DFT results

Compound; Case; Theory; Remark; Result
sapphire (Al2O3); tungsten replacing aluminum, M_tot = 2 μ_B at q = -1, M_tot = 1 μ_B at q = -2; HISS; "one charge is never the lowest (negative U); a lower state was found; such values missed their lab check"; "vertical optical ionization energy, electron to the conduction band, initial charge state -2 3.22 eV; vertical photoluminescence energy for hole capture at charge -2 6.22 eV"
clean Rh(111); C atom (bonded to 3 H and C) of intact adsorbed HNEtMe, adsorption density 1.01 nm⁻²; RPBE ΔSCF on r2SCAN+rVV10 geometries; not checked against measurements; core-level C 1s binding-energy shift (relative to C bonded to 3 H and C in gaseous HNEtMe, after adding the adsorbate-free surface's work function) -0.96 eV
Zr monomer on Ni(100); -; RPBE; -; "adatom–Ni bond length (shortest) at the lowest-barrier diffusion transition state 2.24 Å; vertical distance above the clean surface's outermost atom at the saddle of the minimum-barrier hop 1.65 Å; q_Bader(TS), lowest-barrier hop 1.15 e; magnitude of the adatom's Hirshfeld magnetic moment (spin only) at the easiest hop's transition state 0.35 μB"
transition state for gas-phase ligand exchange between WOCl4 and Ga(CH3)3 to give WO(CH3)Cl3 and Ga(CH3)2Cl; spin multiplicity 1, reaction step 2/2; ωB97X-D3(BJ); -; "W–Cl distance (bond broken in the reaction) 2.71 Å; W–Cl Mayer BO (bond cleaved in the reaction) 0.39; Ga–C distance (bond broken in the reaction) 2.54 Å; Ga–C Mayer BO (bond cleaved in the reaction) 0.15; r_W–C (bond formed during the reaction) 2.25 Å; W–C Mayer BO (bond made in the reaction) 0.89"
non-crystalline In–Ga–Zn oxide with [In]:[Ga]:[Zn] = 10:1:1; "O atom (of a hydroxyl; neighbours Ga at 1.86 Å (which has 5 O), In at 2.24 Å (6 O); H at 0.996 Å; 1.0 Å from the defect) at interstitial H (charge +1; as a hydroxyl; nearest metals Ga at 2.4 Å, In at 2.6 Å, In at 2.8 Å, In at 2.9 Å and Zn at 3.2 Å)"; HSE06 ΔSCF on r2SCAN geometries; "a learned potential made the glass; includes a lasting rearrangement of the glass; without the cell's charged background, about 0.2 eV higher per unit of positive charge"; XPS chemical shift ΔEb of the O 1s level relative to its mean in the defect-free film 1.46 eV
non-crystalline In–Ga–Zn oxide with [In]:[Ga]:[Zn] = 3:2:1; O atom (neighbours In at 2.09 Å (which has 5 O), In at 2.17 Å (6 O), In at 2.28 Å (6 O), In at 2.42 Å (6 O)), quenched sample no. 1, free of defects, convolved with a 1 eV broadening function, energies calibrated on the observed peak of ZnO; r2SCAN with half a core hole; "not checked against measurements; a learned potential made the glass"; "O K-edge XANES peak height (absolute cross section, peak 1 of 3) 1.25 Mb; O K-edge absorption cross section at the 2nd of 3 peaks 1.12 Mb; absolute height of the 3rd of 3 oxygen K-edge absorption peaks 0.40 Mb"
Zn diffusion along the Σ11 [1-10] symmetric tilt boundary with a (113) boundary plane in fcc Ir; -; r²SCAN; this method missed its lab check; "Em of the substitutional Zn–Ir vacancy pair along [1-10] 1.46 eV; Em of the substitutional Zn–Ir vacancy pair along [33-2] 2.51 eV"
amorphous Ga-Zn oxide (Ga:Zn = 1:1); "Zn atom (bonded to 4 O; 2.22 Å from the defect) at interstitial H (charge -1; as a hydroxyl; nearest metals Zn at 2.2 Å, Zn at 2.5 Å, Ga at 2.7 Å, Ga at 2.8 Å and Ga at 3.0 Å)"; LAK on r2SCAN geometries; "such values missed their lab check; a learned potential made the glass; metals trap two of the electrons"; ⁶⁷Zn C_Q 26.2 MHz
Ge(110), with one F on each top Ge atom; etch step (*Ge)(*GeF)2GeF + H2O(g) → (*Ge)(*GeF)2Ge(OH) + HF(g) (H2O replacing F), 1.36 nm² cell; rev-vdW-DF2//r2SCAN+rVV10; not checked against measurements; "adsorption energy ΔE_ads of the unreacted species (more negative = more strongly bound) -0.54 eV; ΣE(isolated products) − ΣE(isolated reactants) 0.01 eV; final-state energy relative to the separated reactants (products still adsorbed) -0.20 eV; desorption energy of the gas-phase product 0.20 eV"
Ge vacancy near the SiO2/Ge(001) interface; in Ge, 4.9 Å from interface 1, site coordinated by 4 Ge, EF at the Ge VBM, chemical potential referenced to Ge; HSE; "one site in one model; a nearby site is lower; a lower state of another sort isn't counted; not checked against measurements"; formation energy, charge state -4 5.11 eV
TiN(100) slab, bare before N was replaced by 3 F at 2.8 per nm²; recoil ejection of TiF4 from the surface, outward-normal kick to the whole TiF4 group incl. shared ligands, 1 Ti-N and 4 F-Ti bonds to the surface, Ti 0.20 Å below the highest atom, 0.71 nm² cell, 0 K, one trajectory, 9.062 eV recoil; r2SCAN molecular dynamics; -; max. displacement in the slab as the TiF4 group gets clear 0.33 Å
slab model of the monoclinic ZrO2 (001) surface (P21/c, free-standing, 6 cation layers); 2×1 cell, bare, 1 Ti_Zr per 54 Å² cell, dopants in the outermost cation layer; r2SCAN on r2SCAN+rVV10 geometries; not checked against measurements; "energy to dissolve rutile TiO2 in the host and precipitate monoclinic ZrO2 -0.590 eV per Ti; doping-induced shift of the dopant-side vacuum level relative to the far-side vacuum level -0.09 eV"